First-principles data

Task: estimate the r2SCAN result for Pd2Ag7 (P-62m).
Answer: D(E) averaged from about 0.4 eV below to about 0.4 eV above EF 0.278 states/eV per atom

Task: estimate the PET-MAD-S 1.6 (machine-learned potential) result for a neutral vacant Ba site in BaMg4Pd (Pmma, No. 51) (pure-element reservoirs, 24-atom supercell).
Answer: defect formation enthalpy ΔHf 2.1 eV

Q: What does BEEF-vdW give for DyAl (Pm-3m)?
A: The D(E) averaged from about 0.2 eV below to about 0.2 eV above EF is 4.539 states/eV per atom, the average band velocity magnitude at EF is 0.775 10⁵ m/s, the near-EF spin polarization is -89.45 % and the maximum local spin moment is 4.538 Bohr magnetons.

Q: What does rVV10 give for Pb2SnBr6 (R-3m, No. 166)?
A: The calculated maximum bandgap in the neighbourhood of the Fermi energy is 1.911 eV and the calculated energy separation between the highest filled and lowest empty states is 1.911 eV.

Q: What does r2SCAN give for the (10-10) face of RhGe4 (P3_121, No. 152) (8.9 Å slab)?
A: The specific surface energy is 1.1 J m-2.

Q: What does HSE06 give for neutral Li at an interstitial site in ordered Sr0.2Ca0.8S (C2/m, No. 12) (pure-element reservoirs, 30-atom supercell) (remark: doubtful: it includes the strain energy of another functional's geometry)?
A: The defect formation enthalpy ΔHf is 1.3 eV.

Q: What does SevenNet-0 (machine-learned potential) give for a neutral vacant Al site (11-fold site) in CrCoAl5 (P4/mmm, No. 123) (pure-element reservoirs, 28-atom supercell)?
A: The defect formation enthalpy ΔHf is 1.6 eV.

Q: What does rev-vdW-DF2 give for Pb at the Mg position in Ba2MgAu (R3m, No. 160) (substituted fraction x = 1/7) (remark: doubtful: it includes the strain energy of another functional's geometry)?
A: The substitution energy is -0.3 eV.

Q: What does HSE06 give for the (010) face of CaNiAl (Pbcm, No. 57) (15.0 Å slab) (remark: doubtful: it includes the strain energy of another functional's geometry)?
A: The specific surface energy is 1.3 J m-2.

Task: estimate the HSE06 result for a neutral Al vacancy (site 1 of 2) in MgLa12Al3 (P4/mmm) (32-atom cell).
Answer: D(E) averaged from about 0.4 eV below to about 0.4 eV above EF 1.111 states/eV per atom

Task: estimate the LAK result for Re at the Sn position in Sn6SiO8 (I-4m2, No. 119) (substituted fraction x = 1/12).
Answer: net μ_spin per cell 1 Bohr magnetons and maximum local spin moment 1.047 Bohr magnetons

Q: What does PBEsol give for the (110) face of Ti2TaMn3 (P4/mmm, No. 123) (6.3 Å slab)?
A: The magnetic moment is 0.5 μB per atom.